Calculated properties

Crystal & Space group & System & Method & Remark & Result \\
\hline
Mg$_{3}$LuSc$_{2}$N$_{3}$O$_{3}$ & C2/m & - & PBEsol & - & transverse speed of sound in a polycrystal 5.012 km/s; elastic Debye temperature 742.7 K \\
Co$_{3}$PtNi$_{4}$ & Cm & - & PBEsol+DMFT & - & largest lasting moment of a d shell in the paramagnet 1.175 μB; largest instantaneous moment of a d shell 1.736 μB; mass enhancement of the quasiparticles 2.528 \\
BaP$_{3}$ & P2$_{1}$/c & - & LDA & - & formation energy -0.7 eV/atom \\
Cr7Se8 & C2/m & - & PBEsol & - & density of states within about 0.4 eV of the Fermi level 0.635 states/eV per atom; spin polarisation near the Fermi level 28.34 %; largest spin moment on one atom 3.095 μB \\
TaV$_{3}$Ir$_{2}$Co$_{4}$ & Pmc2$_{1}$ & - & r²SCAN & doubtful: the cells may differ in a second way, such as a distortion that only some of them made, so their differences needn't come from the stated change & energy relative to the Amm2 order -13.00 meV/atom \\
Tl$_{3}$BiTe$_{4}$ & I4/mmm & - & PET-MAD-S 1.6 (machine-learned potential) & - & elastic constant C44 7.64 GPa; Poisson's ratio (Hill average) 0.341; longitudinal speed of sound in a polycrystal 2.529 km/s; transverse speed of sound in a polycrystal 1.242 km/s; elastic Debye temperature 128.4 K \\
CuAgHgSnTe$_{4}$ & I-4 & under biaxial strain of +1.5% in the (001) plane & r²SCAN & - & energy relative to the unstrained cell 3.100 meV/atom; mean in-plane stress, positive in tension 1.108 GPa \\
Cs2MoBr5I & I4mm & -0.75% biaxial strain in the (001) plane & PBEsol & - & lattice constant a 7.617 Å; lattice constant c 10.64 Å; density 4.779 g/cm³; mean distance to the nearest neighbour 2.833 Å; shortest distance from Cs to its first shell of neighbours 3.782 Å; longest distance from Cs to its first shell of neighbours 3.810 Å \\